compound & symmetry & theory & remark & result & experiment \\
\hline
FrBaF$_{3}$ (francium barium fluoride) & No. 221 & r²SCAN & - & mean clamped-ion dielectric constant 2.226; n$_{avg}$ (long-wavelength limit, mean over directions) 1.492; optical birefringence (extraordinary minus ordinary) 0.000 & - \\
GaS & Pnnm & GLLB-SC & - & computed direct gap E$_{g}$,dir 3.108 eV & GaS (P63/mmc): smallest direct gap = 2.83 eV (single crystal, 298 K, peak position, possibly excitonic, reflection peak) \\
Zn$_{2}$BeOTe$_{2}$ & No. 186 & PBEsol+D3(BJ) & - & computed bandgap energy 0.00 eV & - \\
FeRh2In & R-3m & GGA-PBEsol & not the ground state & atomic volume 14.7 Å^3/atom & - \\